First-principles data

Task: estimate the DFT (PBEsol) result for a tellurium-for-sulfur substitution (next to 2 Hf and 1 Zr) in a sheet of Hf3ZrS8 (on 1 of 24 sublattice sites).
Answer: EA 5.26 eV

Task: estimate the r2SCAN+D4 result for a (100)-oriented surface of Li4CuNBr2 (space group Immm) (t_film = 7.3 Å).
Answer: EA 2.79 eV